crystal, case, functional, Hirshfeld charge on the Co in the first product [e], H-H distance (new bond in the second product) [Å], H-H Mayer bond order (new bond in the second product)
gas-phase abstraction Co(acac)2 + H → Co(CH3C(O)CHC(CH2)O)(acac) + H2, acac: acetylacetonate, ωB97X-D3(BJ), 0.42, 0.76, 1.00